DFT results

r2SCAN+rVV10 gives pyridine adsorbed on Si(100)-(2×1), with one Br on each dimer atom (molecular adsorption, coverage 0.85 nm⁻²) a surface deformation energy of 0.00 eV, an adsorbate contribution to the deformation energy of 0.00 eV, an interaction energy of the strained adsorbate and surface in the distortion/interaction analysis of -0.35 eV and a change in nonlocal dispersion energy on adsorption of -0.22 eV.

DFT (r2SCAN) gives a free-standing 0.47 nm diameter [100] nanowire of Al3Hf (I4/mmm) (D022 structure, 4 atoms per repeat, as Al3Hf) (remark: magnetic here, unlike the bulk, perhaps spuriously) an average bond length change upon relaxation from the ideal cut of -5.0 % and a maximum internuclear distance across the wire of 2.7 Å.